First-principles data

[r2SCAN+U] tetragonal SrCrO3 (P4/mmm): wavelength of the dip in reflectivity = 640 nm, reflectance at the dip = 15 %
[r2SCAN] TeO3 (Pna21): 5s orbital population per Te atom (occupied states) = 0.7, barycentre of the filled part of the Te 5s band referenced to the valence band edge Ev = -10.16 eV, 5p orbital population per Te atom (occupied states) = 1.3, barycentre of the filled part of the Te 5p band referenced to the valence band edge Ev = -5.78 eV, 2p orbital population per O atom (occupied states) = 5.0, barycentre of the filled part of the O 2p band referenced to the valence band edge Ev = -2.41 eV
[r2SCAN] Pd3Se2 (C2/c): Re(ε) at 633 nm = -5.0, optical dielectric constant (imaginary part, 633 nm) = 17
[r2SCAN] Sc4IrAu2Zn (R-3m): ε2^inter(3 eV) = 9.4, ε2^inter(5 eV) = 9.2
[r2SCAN] AcMgON (Pca21): NN Mg–O separation = 1.97 Å, NN Mg–N separation = 2.14 Å, NN Ac–O separation = 2.53 Å
[r2SCAN] LaScO2Te (Cmcm): average Bader volume per La atom = 19.4 Å^3, average Bader volume per Sc atom = 10.6 Å^3, average Bader volume per O atom = 13.4 Å^3, average Bader volume per Te atom = 41.9 Å^3
[r2SCAN] Sc6AlBi2 (P-62m): average Bader charge of Sc = 1.21 e, average Bader charge of Al = -2.90 e, average Bader charge of Bi = -2.18 e
[r2SCAN] SrPd4Zn2Al (R-3m): enthalpy of formation = -0.65 eV atom⁻¹
[r2SCAN] ScCo3Al2 (P-3m1): average Bader charge of Sc = 1.45 e, average Bader charge of Co = -1.59 e, average Bader charge of Al = 1.67 e
[HSE06] FrMnF3 (Pm-3m): maximum absolute site-projected moment within Mn spheres = 4.34 μ_B
[r2SCAN+rVV10] Li4SmTm3Te8 (R-3m): energy offset between the first and second valence bands = 0.00 eV
[r2SCAN] NiPd4Cu4 (I4/mmm): volume dependence of the magnetic moment, ∂ln m/∂ln V = 1.85, inverse volume compressibility = 172 GPa